DFT results

Q: What does vdW-DF-cx give for RbYIn2Br6 (space group R3)?
A: The calculated band gap is 3.29 eV.

Q: What does PBEsol give for ordered LiCNSe0.5S0.5 (space group P1) (ordered, space group P1, 67% unlike pairs)?
A: The calculated band gap is 4.07 eV.

Task: estimate the HSE12s+SOC result for Ni5SnP (space group P4/mmm).
Answer: calculated band gap 0.00 eV

Task: estimate the HSE06 result for Pt5Ag (space group P4/mmm) (-0.8% (100) biaxial strain).
Answer: calculated band gap 0.00 eV